{"formula": "AuMn4C2As", "sg": "P-6m2", "case": "neutral missing carbon atom, 32-site supercell", "xc": "GGA-PBEsol", "DOS near E_F (about ±0.4 eV) [states/eV per atom]": 0.602, "spin polarization near the Fermi level [%]": -13.73, "total magnetic moment per cell [μB]": 34.46, "largest on-site spin moment [μB]": 2.647}
{"formula": "NbTl2CsTe4(001) surface", "sg": "I-42m", "case": "18.0 Å thin film", "xc": "MGGAC", "computed minimum direct band gap [eV]": 2.061}